Compound & Symmetry & Case & Theory & Remark & Result \\
\hline
monoclinic HfO2 & P21/c & W on Hf's site next to interstitial H, net spin 2 μB at charge -1 and 1 μB at charge -2, in a metastable form at charge -1 & HSE06 & such values missed their lab check & reorganization energy in charge state -1, from the optimized geometry of charge state -2 1.62 eV; Huang-Rhys parameter for charge state -1, from the relaxed geometry of charge state -2 67; effective mode energy in charge state -1, one-dimensional -1/-2 configuration coordinate 21 meV; reorganization energy in charge state -2, from the optimized geometry of charge state -1 1.15 eV; Huang-Rhys parameter for charge state -2, from the relaxed geometry of charge state -1 43; effective mode energy in charge state -2, one-dimensional -1/-2 configuration coordinate 22 meV \\
4H-SiC & - & vacancy-O pair (v_C–O_C), one C(h) and one C(k) site, total magnetic moment 0 μB in charge state 0 and 1 μB in charge state -1, metastable configuration for charge 0 & r2SCAN & such values missed their lab check & reorganization energy in charge state 0, from the optimized geometry of charge state -1 0.36 eV; Huang-Rhys parameter for charge state 0, from the relaxed geometry of charge state -1 6.4; effective mode energy in charge state 0, one-dimensional 0/-1 configuration coordinate 48 meV; reorganization energy in charge state -1, from the optimized geometry of charge state 0 0.30 eV; Huang-Rhys parameter for charge state -1, from the relaxed geometry of charge state 0 5.6; effective mode energy in charge state -1, one-dimensional 0/-1 configuration coordinate 44 meV \\